Within PBEsol on r2SCAN geometries, a vacancy of Ni in amorphous Ni60Nb40 (mean over sites) (remark: not checked against measurements; a learned potential made the glass; only 2 sites gave a value; sites were chosen for an easy hop of the host's atom) is found to have a migration barrier for a neighbouring Ni atom jumping into the vacancy of 0.30 eV. The etch step (*Si)SiCl3 → *SiCl + SiCl2(g) (SiCl2 leaving; once the site has reacted with 2 HCl) on Si(111) with one H on each top Si atom (surface unit cell of 1.15 nm²) was studied in HSE06-D3(BJ)//r2SCAN+rVV10 with a CCSD(T) cluster correction (remark: r2SCAN+rVV10 missed its lab check on desorption), where its overall reaction energy to the desorbed products equals 1.74 eV and its energy to desorb the gaseous product equals 0.34 eV. the reaction IrOF₂(g) + e⁻ → IrF₂⁺(g) + O⁻(g) + e⁻ was studied in PBE0-D3(BJ)//ωB97X-D3(BJ) (remark: not checked against measurements), where its thermodynamic energy threshold E_thr at 0 K equals 13.20 eV. gaseous Mo(O)MeCl (name: chloro(methyl)oxomolybdenum) was studied in binary-encounter-Bethe (BEB) theory on Hartree-Fock orbitals with an ωB97M-V threshold (remark: not checked against measurements; Hartree-Fock's electronic state may differ from DFT's), where its total ionisation cross section σ_ion for 10 eV electrons equals 0.0561 Å², its total ionisation cross section σ_ion for 12 eV electrons equals 0.241 Å², its total ionisation cross section σ_ion for 15 eV electrons equals 1.22 Å², its total ionisation cross section σ_ion for 20 eV electrons equals 3.83 Å², its total ionisation cross section σ_ion for 30 eV electrons equals 7.46 Å² and its total ionisation cross section σ_ion for 50 eV electrons equals 10.5 Å². Within ωB97M-V//ωB97X-D3(BJ), the homogeneous gas reaction in which Rh(CH₂CHCH₂)(CO)₂ and BH₃ swap ligands to yield RhH(CO)₂ and BH₂CH₂CHCH₂ (remark: not checked against measurements) is found to have a ΔHTS (298 K, singlet, step 1 of 2, vs. separated reactants) of -13.9 kJ/mol. Within r2SCAN ΔSCF, an O atom (of a hydroxyl; neighbours In at 2.14 Å (which has 6 O), In at 2.34 Å (6 O), In at 2.43 Å (5 O); H at 0.969 Å; 0.97 Å from the defect) at interstitial H (charge +1; as a hydroxyl; nearest metals In at 2.5 Å, In at 2.8 Å, In at 2.9 Å, In at 3.1 Å and In at 3.1 Å) in In-Ga-Zn oxide (amorphous, 3:1:1 metal atomic ratio) (remark: a learned potential made the glass; without the cell's charged background, about 0.2 eV higher per unit of positive charge) is found to have an EB(O 1s) − ⟨EB(O 1s, defect-free film)⟩ of 1.93 eV. the gas-phase reaction PtMe2(cod) + H2 → PtHMe(cod) + CH4 (cod: 1,5-cyclooctadiene) was studied in PBE0-D3(BJ) (remark: not checked against measurements), where its enthalpy of reaction at 298 K equals -53.5 kJ/mol and its reaction entropy ΔSr (298 K, 1 bar) equals 29 J/(mol K). Within optB88-vdW//rev-vdW-DF2, the (CH₃)₃CN adsorbate layer on the mixed Mo–N termination of β-Mo₂N(001) (1.62 nm² surface supercell) (remark: not checked against measurements; the surface itself rearranges; a forced packing, past saturation) is found to have a Ē_f per adsorbate (θ = 4.9 nm⁻², zero of energy: CH₄(g), NH₃(g), H₂(g)) of 2.76 eV and a Ē_f per adsorbate (θ = 5.6 nm⁻², zero of energy: CH₄(g), NH₃(g), H₂(g)) of 3.40 eV. the reaction TiBr4* + Si* → TiBr3* + SiBr* on Si-terminated C49-TiSi2(021) (axes a < c < b) was studied in harmonic transition-state theory on RPBE//rev-vdW-DF2 (remark: the surface itself rearranges; the path may rise further; only an estimate, as no saddle converged), where its log10 kb (s⁻¹ per site, unit coverages) at 300 °C equals 6.0. Sc on Ge's site in GeSi3 in P-4m2 (an ordered alloy) was studied in r2SCAN with HSE06 band edges (remark: a charge may not be stable; this method missed its lab check on levels), where its zero-phonon line for electron capture in charge state 0 equals 0.57 eV, its relaxation energy for electron capture in charge state 0 equals 0.19 eV, its avg. phonon energy (e⁻ capture at q = 0) equals 26 meV, its HR factor S, lower limit (e⁻ capture, charge state 0) equals 7.3, its classical activation energy for non-radiative electron capture by a centre of charge 0 equals 0.19 eV and its 300 K emission peak width (FWHM) for capture of a CBM electron by the 0 charge state equals 0.24 eV. Within CCSD(T)//ωB97X-D3(BJ), the ReO₃⁺ + H + 2e⁻ channel in electron ionization of gaseous ReO₃H (remark: not checked against measurements; some of this molecule's thresholds have a large triples correction) is found to have a thermodynamic energy threshold E_thr at 0 K of 13.87 eV. Within r²SCAN, a regular Hf-O bond near the interface of amorphous HfO2 on amorphous In2O3 (1.5 Å into the amorphous HfO2 from interface 2, total charge 0, reaction: Hf-O + H2O → Hf-OH + H-O) (remark: one path at one site in one model; the bonds that change differ from those named; only H's modes are counted, with one too many at the saddle; not checked against measurements) is found to have a ΔE_ZPE‡ (forward, H) of 0.008 eV, a ZPE correction to Ea,fwd with D in place of H of 0.005 eV, a zero-point vibrational energy correction to the reverse activation barrier, ordinary hydrogen (¹H) of -0.004 eV, a zero-point vibrational energy correction to the reverse activation barrier, deuterium isotope of -0.003 eV, a ZPE correction to the reaction energy (H) of 0.012 eV and a ΔZPE of reaction for D of 0.009 eV. Within B2GP-PLYP-D3(BJ)//ωB97X-D3(BJ), the gas-phase dissociative ionization e⁻ + POCl3 → POCl2⁺ + Cl + 2 e⁻ (remark: not checked against measurements) is found to have a thermodynamic energy threshold E_thr at 0 K of 12.45 eV. Within transition-state theory on rev-vdW-DF2//r2SCAN+rVV10, the reaction [C11H19O2]* + Ru(tmm)(CO)3 → [C11H19O2]Ru(tmm)(CO)2* + CO (Ru(tmm)(CO)3 = tricarbonyl(trimethylenemethane)ruthenium) at a full inhibitor layer of 2,2,6,6-tetramethyl-3,5-heptanedione (enol) (bound by Hthd + NH2* → C11H19O2* + NH3; 1.7 per nm²) on amorphous Si₃N₄, surface groups: 4.3 NH₂/nm² + 4.3 NH/nm² (supercell area 1.16 nm², p_gas = 10 Pa) (remark: not checked against measurements; an unconfirmed saddle; its edge-sharing tetrahedra may be unusually reactive; one patch of a glass that a learned potential made; the slab has a lower form; with estimated vibrations) is found to have an Arrhenius activation energy of the reaction from the adsorbed state at 250 °C of 2.56 eV, a log10 of the rate constant from the adsorbed state in s⁻¹ at 250 °C of -11.2, a base-10 logarithm of the reverse rate coefficient in s⁻¹ at 250 °C of 8.4 and a log10 of the reaction probability at 250 °C of -25.5. the aqueous oxidation of the Si-Si bond of SiH(SiH3)2-SiH3 (a cluster model of silicon) by H2O2 with NH3 (3 further explicit waters, etchant at 1 mol/L, its parts already together, multistep oxidation) was studied in ωB97M-V/SMD//B3LYP-D4 (remark: this method missed its lab check), where its gas-phase electronic contribution to ΔG‡ at 25 °C equals 61.0 kJ/mol, its implicit solvation contribution to the free energy barrier at 25 °C equals -39.1 kJ/mol, its zero-point energy contribution to the Gibbs free energy of activation at 25 °C equals 8.6 kJ/mol, its thermal enthalpy term in the activation free energy at 25 °C equals -1.1 kJ/mol and its −TΔS‡ at 25 °C equals 58.0 kJ/mol. Within RPBE, Rh-vacancy-assisted migration of Rh-site Mn in rhodium metal (Rh) (path: the lowest for long-range travel) (remark: a rival form or path lies close; the same calculation in PBEsol missed its lab check) is found to have a volume of migration, defined as +∂Em/∂p of 2.2 Å³, a strain derivative of the migration barrier for biaxial strain in the (111) plane (tensile positive), minimum over orientations of -66 meV/%, a maximum ∂Em/∂ε_biax over orientations, (111) plane, tensile strain positive of -39 meV/%, a lower limit over orientations of the slope of hopping barrier versus tensile strain, uniaxial loading along [100] of -98 meV/% and a (∂Em/∂ε)_max over orientations, uniaxial stress along [100], tension positive of 30 meV/%. Within harmonic transition-state theory on RPBE//rev-vdW-DF2, the reaction Cu(CH3)* → Cu* + CH3* on Cu(111) is found to have a base-10 logarithm of the forward reaction rate constant in s⁻¹ at 200 °C of 4.6, a base-10 logarithm of the forward reaction rate constant in s⁻¹ at 300 °C of 5.9, a base-10 logarithm of the forward reaction rate constant in s⁻¹ at 400 °C of 6.8 and a log10 kb (s⁻¹ per site, unit coverages) at 300 °C of 11.1. A freestanding 2.87-nm-thick (100)-oriented thin film of nickel disilicide (NiSi₂) in #225 (conduction along [001] at 300 K, 21 layers of atoms, each face ending in silicon) was studied in RPBE on rescaled r2SCAN geometries (remark: not checked against measurements), where its ballistic conductance normalised to width equals 21.7 G₀/nm, its conductance per unit cross-section in the ballistic limit equals 0.576 ×10¹⁵ S/m², its ballistic G/A as a fraction of the bulk value equals 1.01 and its (σ/τ)/(σ/τ)_bulk at equal constant τ equals 0.953. the intermediate in the aqueous cleavage of the Si-N bond of Si(OH)2F-NHSiH3 (a cluster model of silicon nitride) by HF with H3O⁺ (3 further explicit waters, etchant at 1 mol/L, its parts already together, associative path; at this point: adduct) was studied in ωB97M-V/SMD//B3LYP-D4, where its WBI(Si–N_leaving) equals 0.43, its IAO atomic charge at the Si centre equals 1.97 e and its IAO-derived partial atomic charge on the N being displaced equals -0.93 e. The etch step (*Ge)2(*GeH)SiH + HF(g) → (*Ge)(*GeH)SiHF + *GeH (HF breaking the Si-Ge back bond) on H-terminated Si₀.₅Ge₀.₅(100)-(2×1) with one H per dimer atom (fourfold-coordinated Si, initially 1.49 Å from H and 2.38/2.39/2.45 Å from its Ge neighbors, 2.39 Å bond dissociates, 1.22 nm² simulation cell) was studied in r2SCAN+rVV10 (remark: one random arrangement of the alloy), where its change Δp in the outward component of the cell's electric dipole moment from the starting surface to the activated complex equals -0.07 e Å, its Hirshfeld charge on the reacting Ge atom at the transition state equals -0.04 e, its Hirshfeld charge on the reacting Si atom at the transition state equals 0.17 e, its Hirshfeld charge on the reacting F atom at the transition state equals -0.10 e, its Hirshfeld charge on the reacting H atom at the transition state equals 0.07 e and its dipole change Δμ per cell along the outward surface normal (adsorbed-product state minus starting surface) equals -0.11 e Å. a single Ir adatom on Cu_1ML/Ir(111) (pseudomorphic) was studied in PBEsol (remark: not checked against measurements; the added element's arrangement is assumed), where its hopping barrier along the easiest diffusion direction equals 0.163 eV and its exchange-mechanism migration barrier of the adatom at the surface equals 0.159 eV. A free-standing 1.21 nm diameter [110] nanowire of IrAl in Pm-3m (36 atoms per repeat, as Al18Ir18) was studied in PBEsol on rescaled r2SCAN geometries (remark: functionals differ widely on its moments), where its max. site magnetic moment equals 0.00 μ_B. gaseous SiF4(NHMe2)⁻ (doublet, in loosely held pieces, anion of: (dimethylamine)tetrafluorosilicon) was studied in ωB97X-D3(BJ) (remark: the ion is at best metastable), where its E_ZPE equals 2.831 eV. monoclinic (P21/c) Hf₀.₅Zr₀.₅O₂ with Y on 12.5% and Ti on 6.25% of cation sites and compensating vacancies on 3.12% of O sites (relaxed lattice parameters and positions (zero stress), one Hf₁₃Zr₁₃Y₄Ti₂O₆₂ SQS, no configurational averaging) was studied in r2SCAN+rVV10 (remark: not checked against measurements), where its shortest edge length of the pseudo-cubic unit cell equals 5.152 Å, its intermediate pseudocubic lattice parameter equals 5.225 Å and its longest pseudocubic lattice parameter equals 5.267 Å. Ti-substituted HfO₂ with the tetragonal P42/nmc structure and an Ti cation fraction of 6.25% (in-plane lattice fixed to the polar phase's (111) plane at -2% biaxial strain, most stable orientation of this phase, one Hf₃₀Ti₂O₆₄ special quasirandom structure) was studied in r2SCAN+rVV10 (remark: not checked against measurements; the tetragonal cell is distorted, and is tetragonal only on average), where its tr(ε∞)/3 equals 4.72. Within HISS, vacant O site near the boundary between non-crystalline SiO₂ and non-crystalline InGaZnO₄ (model 2) (5.2 Å deep in a-InGaZnO₄ from interface 1, bonded to 1 Ga, 1 In and 2 Zn, for EF at the valence band edge of a-InGaZnO₄ and O₂ molecules as the reservoir) (remark: one site in one model; a nearby site is lower; a lower state of another sort isn't counted; not converged with the cell's size; a lower structure may be missing; not checked against measurements) is found to have a defect formation energy E_f for q = +2 of -2.39 eV. Within HSE06 on r2SCAN+rVV10 geometries, wurtzite-type GaN with magnesium substituted on 4.17% and niobium on 2.08% of the cation sites (zero external stress, single Ga₄₅Mg₂NbN₄₈ SQS cell, lowest-lying free (unconstrained) switching path found, 48-f.u. cell) is found to have a theoretical bandgap (at the transition state) of 3.1 eV. Within r²SCAN, P on Al's site in α-Al2O3 in R-3c (charge 0, C3 symmetry, atom: the defect's P, with 3 O as neighbours) is found to have an Einstein frequency along the stiffest axis (all other atoms fixed) of 463 cm^-1, a single-atom vibrational frequency along the axis of intermediate stiffness with all other atoms frozen of 451 cm^-1, a ν̃_E (softest axis, all other atoms fixed) of 451 cm^-1 and a highest local vibrational mode (LVM) frequency with only this atom allowed to move (80-site supercell, single-k-point sampling) of 461 cm^-1. a single Ni adatom on TiN(111), with a full layer of NH in the places of the next N (unreacted with the surface) was studied in r2SCAN+rVV10 (remark: this method missed its lab check; an idealized termination), where its binding energy relative to the free atom (positive = bound) equals 2.97 eV. Within PBE0-D3(BJ), the gas-phase reaction SnH3(SH) → SnH3 + SH (remark: not checked against measurements) is found to have a bond dissociation enthalpy, ΔH_298 of 303.2 kJ/mol and a reaction entropy ΔSr (298 K, 1 bar) of 134 J/(mol K). a layer of NH adsorbed on the silicon-terminated (10-11) face of hexagonal-phase MoSi₂ (1.07 nm² surface supercell) was studied in optB88-vdW//rev-vdW-DF2 (remark: not checked against measurements; the surface itself rearranges; lies above a mixture of thinner and denser layers in rev-vdW-DF2), where its average formation energy per adsorbate at a coverage of 14.1 nm⁻², relative to gas-phase NH₃ and H₂ equals -0.46 eV. the F interstitial at the coincidence-lattice interface between Al₃Sc(111) and Ti-terminated TiN(111) (0.87 nm² of interface per solute atom, surface cell ratio 1:4, relative rotation 0°, residual TiN strain -3.4% / -3.4%) was studied in r²SCAN (remark: not checked against measurements; an idealized interface, with no sites tried inside the TiN; the conductor would break within itself first), where its E_seg^FS, interstitial solute from bulk Al₃Sc to the Al₃Sc fracture surface (negative = bound) equals -2.56 eV.